Compound & Theory & Remark & Index of refraction & Linear birefringence \\
\hline
cubic perovskite SrGeO$_3$ & HSE06 & of the electrons alone, at long wavelengths & 2.00 & 0.000 \\